1. HfO2 (hafnium oxide) in Pca2_1, Ta_Hf–H_i pair, charge -3, spin 1/2, about C1 symmetry, nucleus: Ta with 1 H at 1.79 Å and 6 O at 2.11 to 2.35 Å, part of the defect and with the most spin: DFT-HSE06 (remark: transition-metal guests' couplings missed their lab check; much of the isotropic part may be the PAW potential's error; the PAW potential made test molecules' isotropic parts too large; the electron may be partly the host's own; the orbital term is left out, and may be large; the isotropic part lacks core polarization; in a test radical the isotropic part was over 25% off the all-electron value) isotropic hyperfine interaction parameter for tantalum-181 -294 MHz
2. HfZrO4 (HZO) in Pc, Sr_Hf–Ta_Hf pair, polar orthorhombic phase, Hf and Zr in alternate (001) planes, charge 0, spin 1/2, about C1 symmetry, nucleus: Ta with 7 O at 1.85 to 2.28 Å, part of the defect, 3.74 Å from the atom with the most spin: DD-PBE0 on HSE06 geometries (remark: transition-metal guests' couplings missed their lab check; this charge is never the stable one; the PAW potential made test molecules' isotropic parts too large; the isotropic part lacks core polarization) isotropic hyperfine interaction parameter for tantalum-181 -0.32 MHz